formula	symmetry	system	functional	remark	surface energy [J/m²]
Ba5(PO4)3Cl	P63/m	(11-20) surface	r2SCAN	-	0.74
HfSnSe	P4/nmm	(201) surface	r2SCAN	-	0.53
MoSI(100) surface	F-43m	-	r2SCAN	-	0.28
ordered ZnGe0.125Si0.875Sb2(114) surface	I-4	-	r2SCAN	may be polar	0.64
HfVN2	P63/mmc	(10-14) surface	r2SCAN	-	1.74
V4MnNiO12(100) surface	C2	-	r2SCAN+U	-	0.57
Fe3MnO5(025) surface	Cmcm	-	r2SCAN+U+rVV10	may be polar	1.40
Hg7PbRb16F32(100) surface	P4/mmm	-	r2SCAN	perhaps lowered by a distortion	0.25
In2Ru(111) surface	Fddd	-	r2SCAN	-	1.08
W2PbO8(11-3) surface	P2/c	-	r2SCAN	-	0.61
MgZnS2	P-4m2	(112) surface	r2SCAN+rVV10	-	0.72
Ti5N2(112) surface	C2/c	-	r2SCAN+rVV10	-	2.51
MoBi6O12(11-20) surface	R-3	-	r2SCAN	-	0.29
InO	Pbca	(001) surface	r2SCAN	-	0.88
Mg3SeS2(33-1) surface	Cc	-	r2SCAN	-	0.63
Mo5Nb5Si6(010) surface	Cm	-	r2SCAN	-	2.39
Ti2ON2(111) surface	P1	-	r2SCAN	-	1.23
Zr6N	P-31m	(21-31) surface	r2SCAN+rVV10	-	2.08
ordered Mg0.1875Cd0.0625Zn0.75S(211) surface	I-43m	-	r2SCAN	-	0.89
Zr6ON(11-23) surface	R-3	-	r2SCAN	-	1.83
MoZnN2(10-12) surface	P63mc	-	r2SCAN	-	2.20
AgY4S2(012) surface	Cmcm	-	r2SCAN	-	1.05
Si3P4(110) surface	I-42m	-	r2SCAN	-	0.93
tetragonal MgSr2TeO6(001) surface	-	-	r2SCAN+U+rVV10	-	1.69